First-principles data

CHCHCH* → CHCHC* + H* on N/Ti-terminated TiN(100); harmonic transition-state theory on r²SCAN+rVV10//rev-vdW-DF2 (remark: the same calculation in rev-vdW-DF2 missed its lab check on barriers); log10 of the forward rate constant in s⁻¹ (200 °C) -0.5; log10 of the forward rate constant in s⁻¹ (300 °C) 1.7; log10 of the forward rate constant in s⁻¹ (400 °C) 3.3; log10 of the backward rate constant in s⁻¹ (300 °C, per site at unit coverages) 7.2
the reaction SiCl3OH* → SiCl2OH* + Cl* on Si-terminated hexagonal MoSi2(10-11); harmonic transition-state theory on r²SCAN+rVV10//rev-vdW-DF2 (remark: the same calculation in rev-vdW-DF2 missed its lab check on barriers); log10 of the forward rate constant in s⁻¹ (200 °C) 1.1; log10 of the forward rate constant in s⁻¹ (300 °C) 3.0; log10 of the forward rate constant in s⁻¹ (400 °C) 4.3; log10 of the backward rate constant in s⁻¹ (300 °C, per site at unit coverages) -6.4; log10 of the reaction probability per collision from the gas (300 °C) -9.1
the reaction Rh(acac)3* + O* → Rh(CH3C(O)CHC(CH2)O)(acac)2* + OH* on Rh(111), acac: acetylacetonate; harmonic transition-state theory on optB88-vdW//rev-vdW-DF2 (remark: the same calculation in rev-vdW-DF2 missed its lab check on barriers; the barrier may be too low, as DFT didn't follow the whole path); log10 of the forward rate constant in s⁻¹ (200 °C, per site at unit coverages) 3.2; log10 of the forward rate constant in s⁻¹ (300 °C, per site at unit coverages) 4.9; log10 of the forward rate constant in s⁻¹ (400 °C, per site at unit coverages) 6.1; log10 of the backward rate constant in s⁻¹ (300 °C, per site at unit coverages) -1.8
the reaction TiCpCl* → Ti(Cp)* + Cl* on Si-terminated C54-TiSi2(111); harmonic transition-state theory on r²SCAN+rVV10//rev-vdW-DF2 (remark: the same calculation in rev-vdW-DF2 missed its lab check on barriers); log10 of the forward rate constant in s⁻¹ (200 °C) 9.6; log10 of the forward rate constant in s⁻¹ (300 °C) 10.2; log10 of the forward rate constant in s⁻¹ (400 °C) 10.6; log10 of the backward rate constant in s⁻¹ (300 °C, per site at unit coverages) 8.7